First-principles data

cubic LiMoOsAl (F$\bar{4}$3m) by WC => lowest zone-centre optic mode frequency (negative when imaginary) 189.2 cm^-1
tetragonal Mg$_{3}$Y$_{2}$La (P4/mmm) by MACE-MPA-0 (machine-learned potential) => Hill shear modulus 24.17 GPa, Young's modulus (Voigt–Reuss–Hill average) 60.19 GPa, elastic modulus C$_{11}$ 56.21 GPa, elastic modulus C$_{12}$ 30.97 GPa, elastic modulus C$_{13}$ 31.53 GPa, elastic modulus C$_{33}$ 53.52 GPa
orthorhombic Hf$_{3}$SiO$_{8}$ (Immm) by LDA => mean atomic volume 10.8 Å3/atom
monoclinic Cs$_{5}$F$_{4}$I (C2/m) by r2SCAN+D4 (remark: doubtful) => m$_{h}$* (harmonic average over directions) 1.393 m₀
Lu2CrAuC (P4/mmm), at 4 GPa by PBEsol => mean atomic volume 16.7 Å3/atom
tetragonal Ni$_{4}$Zn$_{3}$Al (I4/mmm) by HSE06 (remark: without LO-TO splitting) => highest Γ-point phonon frequency 324 cm^-1
orthorhombic BaCu$_{3}$O$_{4}$ (Cmmm) by HSE06 (remark: doubtful) => theoretical energy gap 2.63 eV
tetragonal AlBAs$_{2}$ (P$\bar{4}$m2), -1% biaxial strain parallel to (100) by PBEsol => elastic strain energy 2.564 meV per atom, ⟨σ$_{∥}$⟩ (tension positive) -2.291 GPa
hexagonal Mn$_{3}$N (P$\bar{6}$m2) by r2SCAN => density of electronic states g(E) within roughly 0.2 eV on either side of the Fermi level 0.657 states/eV per atom, mean Fermi speed 3.426 10⁵ m/s
trigonal In$_{2}$Al$_{4}$N$_{5}$P (P3m1) by HSE06 => lowest zone-centre optic mode frequency (negative when imaginary) 51.46 cm^-1
monoclinic K$_{4}$Pb$_{2}$S$_{2}$TeSe (Pm) by PBEsol => m$_{h}$* (harmonic average over directions) 0.699 m₀, Hill shear modulus 6.85 GPa, Young's modulus (Voigt–Reuss–Hill average) 17.70 GPa, highest Γ-point phonon frequency of the simulation cell 284.9 cm^-1, ΔE$_{mix}$ vs. P21/m K$_{2}$PbSSe and P21/m K$_{2}$PbSTe 1.818 meV per atom, Hill-averaged Poisson ratio 0.292
trigonal ZrPd$_{2}$O$_{6}$ (P$\bar{3}$1m) by WC (remark: doubtful) => electron effective mass 0.83 m₀
rhombohedral Ga$_{3}$Al$_{2}$PAs$_{4}$ (R3m) by PBEsol => theoretical minimum direct band gap 1.043 eV
orthorhombic Sc$_{2}$TiSe$_{4}$ (Cmmm) by LDA (remark: doubtful: the smearing may have much effect on the result) => total magnetic moment per atom 0.00 μB per atom
tetragonal K2AgOBr (P4/mmm, #123) by MACE-MPA-0 (machine-learned potential) (remark: without LO-TO splitting) => highest Γ-point phonon frequency 524 cm^-1
tetragonal Nb$_{3}$Zn$_{2}$In (P4/mmm) by PBEsol => K$_{0}$ 155 GPa
Cu2InGaTe2Se2 (Fmm2) by HSE06 => theoretical minimum direct band gap 0.566 eV, m$_{h}$* (harmonic average over directions) 0.199 m₀
chalcopyrite LiInSe$_{2}$ by r2SCAN+D3(BJ)-ATM (remark: without LO-TO splitting) => highest Γ-point phonon frequency 358 cm^-1
cubic Pd$_{7}$Hg (Fm$\bar{3}$m) by PET-MAD-S 1.6 (machine-learned potential) => longitudinal wave speed c$_{L}$ in a polycrystal 4.127 km/s, polycrystalline transverse sound velocity 1.833 km/s, θ$_{D}$^el 247.0 K
cubic Ca$_{2}$AuP (Fm$\bar{3}$m) by LDA => Hill-averaged Poisson ratio 0.263, longitudinal wave speed c$_{L}$ in a polycrystal 4.430 km/s, polycrystalline transverse sound velocity 2.511 km/s, θ$_{D}$^el 300.8 K
cubic CaLaPdCu (F$\bar{4}$3m) by r2SCAN-L => mean atomic volume 23.4 Å3/atom
orthorhombic YScAg$_{2}$S$_{4}$ (Cmm2) by PET-MAD-S 1.6 (machine-learned potential) => Hill shear modulus 35.59 GPa, Young's modulus (Voigt–Reuss–Hill average) 91.38 GPa, highest Γ-point phonon frequency of the simulation cell 322.3 cm^-1, ΔE$_{mix}$ vs. P$\bar{4}$21m YAgS$_{2}$ and P$\bar{4}$21m ScAgS$_{2}$ 4.023 meV per atom, Hill-averaged Poisson ratio 0.284, longitudinal wave speed c$_{L}$ in a polycrystal 4.949 km/s
monoclinic In$_{2}$GaAlP$_{4}$ (Pm), -3% strain along [010], no Poisson relaxation by PET-OMAD-S (machine-learned potential) => elastic strain energy 8.097 meV per atom, uniaxial normal stress (compression negative) -3.878 GPa
Li2Sr2BrCl5 (P1) by PBEsol => theoretical energy gap 4.93 eV
monoclinic PbTiO$_{3}$ (P2$_{1}$/m) by PBEsol (remark: without LO-TO splitting) => highest Γ-point phonon frequency 798 cm^-1 [experiment: PbTiO3 (tetragonal, P4mm): highest zone-centre phonon = 794 cm⁻¹ (single crystal, A1(LO3) mode, Raman)]
hexagonal KIrO$_{2}$ (P6$_{3}$/mmc) by PBEsol => m$_{h}$* (harmonic average over directions) 2.464 m₀, Hill shear modulus 76.83 GPa, Young's modulus (Voigt–Reuss–Hill average) 192.6 GPa, elastic modulus C$_{11}$ 313.9 GPa, elastic modulus C$_{12}$ 91.82 GPa
trigonal SrYZn$_{2}$Ga$_{2}$ (P$\bar{3}$m1) by r2SCAN => E$_{form}$ -0.57 eV/atom
trigonal W$_{3}$MoSe$_{2}$Te$_{6}$ (P3m1), +2.4% uniaxial deformation along [1$\bar{1}$00] by rVV10 (remark: without LO-TO splitting) => highest Γ-point phonon frequency 274 cm^-1
hexagonal NaGeP (P6$_{3}$mc) by WC => electron effective mass 0.27 m₀
monoclinic Sc$_{3}$Se$_{2}$S$_{2}$ (C2/m) by HSE06 => density of electronic states g(E) within roughly 0.2 eV on either side of the Fermi level 0.229 states/eV per atom
Mg2SnGeN4 (Pmn21), -1.5% uniaxial strain along [100] by HSE06 => theoretical minimum direct band gap 2.810 eV, elastic strain energy 2.343 meV per atom, uniaxial normal stress (compression negative) -3.971 GPa
tetragonal Cs$_{2}$CdO$_{2}$ (I4/mmm) by M11 => theoretical minimum direct band gap 7.846 eV